Computed values

When Pb3F5Br in Cmc21 (at 4.5 GPa) is calculated with DFT-PBEsol, the a-axis lattice constant is 4.156 angstrom, the b-axis length is 7.207 angstrom, the c is 20.77 angstrom, the density is 8.505 g cm⁻³, the mean nearest-neighbor separation is 2.476 angstrom and the mean distance between the bromine site and the 19 closest atoms is 3.601 angstrom.